First-principles data

With r²SCAN, we obtain for the Pd5Pt4Ge4 (101) surface [I4/m] (3.7 Å slab) a work function of 4.70 eV.
With GGA-PBEsol, we obtain for the RhRu5 (100) surface [C2/m] (14.1 Å slab) a work function of 4.72 eV.
With AM05, we obtain for a (101) film of MnFe2Al3 (about 8 Å thick ({310} on the underlying cubic axes)) a work function of 3.86 eV.
Calculations on the Ag7Au2 (10-10) surface [P-62m] (6.9 Å slab) with GGA-PBEsol (remark: doubtful) yield a work function of 4.81 eV.
With GGA-PBEsol, we obtain for the GaIn2ScN4 (010) surface [C2/m] (4.8 Å slab) (remark: doubtful) a work function of 4.35 eV.
With optB88-vdW, we obtain for a (010)-oriented film of Al2GaNiPd2Hf3 (thickness ≈ 12 Å, indexed as {10-10} in the underlying hexagonal cell, Cu substituted for the outermost Pd) a work function of 4.24 eV.
With BLYP, we obtain for a (110)-oriented film of tin (slab thickness of about 8 Å) a work function of 3.80 eV.
With HSEsol, we obtain for the LaMg4Ba3 (110) surface [P4/mmm] (11.7 Å slab) a work function of 2.55 eV.
Calculations on the Ni6Y2B (111) surface [Fm-3m] (4.5 Å slab) with r²SCAN yield a work function of 3.24 eV.
With r²SCAN, we obtain for the SnZn3Y4 (10-10) surface [R-3m] (7.3 Å slab) a work function of 3.34 eV.
With HSE06, we obtain for the NiFeY2Ge4 (010) surface [Amm2] (10.2 Å slab) (remark: doubtful: the cells may differ in a second way, such as a distortion that only some of them made, so their differences needn't come from the stated change) a work function of 4.14 eV.
Calculations on a (100) film of Pd2Au2Bi (about 14 Å thick (on the ordered crystal's own axes), with Pt for the outermost Au) with GGA-PBEsol (remark: doubtful: the cells may differ in a second way, such as a distortion that only some of them made, so their differences needn't come from the stated change) yield a work function of 4.58 eV.
With MS0, we obtain for a (100)-oriented film of ScLa2Ge2 (roughly 8 angstroms thick, using the ordered phase's crystallographic axes, outermost lanthanum atoms replaced by lutetium) a work function of 3.20 eV.
With r²SCAN, we obtain for the (010) surface of HfMoN2 [Pnma] (7.5 Å film) a work function of 3.96 eV.
Calculations on a (11-20) film of LiZrSe2 (about 11 Å thick) with r²SCAN yield a work function of 4.18 eV.
With r²SCAN+rVV10, we obtain for the (0001) surface of Sc2Hf2Co3 [R-3m] (14.0 Å film) a work function of 3.02 eV.